- amorphous In-Zn oxide (In:Zn = 1:2), O atom (neighbours Zn at 1.93 Å (which has 4 O), Zn at 2.05 Å (4 O), Zn at 2.05 Å (4 O), Zn at 2.10 Å (5 O)), defect-free, quenched sample 3, rearranged to a lower form, 1 eV broadening, energy scale calibrated to ZnO's measured peak: r²SCAN with half a core hole (remark: such values missed their lab check; a learned potential made the glass) leading-edge position of the O K-edge XAS at σ_abs = 0.25 Mb 531.46 eV, normalized first moment of the O K-edge XAS spectrum over 528–548 eV 538.79 eV, position of the 1st of 2 absorption peaks at the O K edge 536.2 eV, energy of the 2nd of 2 maxima in the oxygen K-edge X-ray absorption spectrum 546.1 eV